Calculated properties

DFT (PBEsol) predicts that YSc [P-6m2] (+1.2% equibiaxial strain in (0001)) has an electronic DOS in a window of about ±0.2 eV centered on the Fermi energy of 1.932 states/eV per atom, an energy relative to the unstrained structure of 2.193 meV/atom and a half-trace of the in-plane stress tensor (compression negative) of 1.219 GPa.